Calculated properties

## O vacancy with added H near the amorphous Al₂O₃/amorphous InGa₃Zn₂O₈ interface, d_int = 0.8 Å (in a-InGa₃Zn₂O₈, from interface #2)
HSE06 results
remark: one site in one model; one charge is only metastable; the glass itself may hold the carrier; the passivant doesn't stay bonded at the defect; includes a wider rearrangement of the stack; this method missed its lab check
(+3/+1) charge transition level above the VBM of amorphous InGa₃Zn₂O₈: 3.27 eV